Calculations on LaPbAlTiO6 in F-43m with DFT-r2SCAN yield a lattice constant a of 7.723 Å, a density of 7.455 g/cm³ and a mean distance to the nearest neighbour of 2.075 Å. With DFT-PBEsol, we obtain for GaB3As3Sb in Pmm2 (remark: without LO-TO splitting) a highest zone-center phonon frequency of 647 cm-1.